Compound & Symmetry & Theory & Drude plasma energy (along c) [eV] & Resistivity times mean free path, ρλ (mean over directions) [10⁻¹⁶ Ω m²] & Resistivity times mean free path, ρλ (in the basal plane) [10⁻¹⁶ Ω m²] & Resistivity times mean free path, ρλ (along c) [10⁻¹⁶ Ω m²] \\
\hline
FeNi & I4$_1$/amd & DFT (PBE) & 6.053 & 7.700 & 8.204 & 6.859 \\